At the HSE06 on r2SCAN geometries level, interstitial Cr at the Frank partial of vacancy type in Si (Fd-3m) (Burgers vector 1/3⟨111⟩, line along ⟨110⟩, fault plane (111), core structure: 5/7 ring, with every atom fourfold, one defect per 15.4 Å of line) (remark: the same calculation in r2SCAN missed its lab check) shows a defect–dislocation binding energy for q = +1, positive for attraction of 0.49 eV.
According to RPBE at r2SCAN's lattice, Si on Hf's site next to a vacancy of O in HfZrO4 (Pc) (polar orthorhombic phase, Hf and Zr in alternate (001) planes, charge -1, at a 3-fold site of O, C1 symmetry, atom: the defect's Si, with 2 O as neighbours) has a largest wavenumber from the one-atom partial Hessian (rest of the lattice frozen) of 430 cm⁻¹.